Mn3Co3Ga2 (P-4m2, tetragonal) by PET-OMat-S (machine-learned potential) => ΔE_f -0.1 eV/atom
NaLiSO4 (lithium sodium sulfate) (P6_3, hexagonal) by PBEsol+D3 => ΔE_f -1.9 eV/atom
Rb3TaNb2O9 (Cm, monoclinic) by MACE-MPA-0 (machine-learned potential) (remark: doubtful) => ΔE_f -2.6 eV/atom
WHfSi2O8 (Imm2) by GGA-PBEsol => ΔE_f -2.5 eV/atom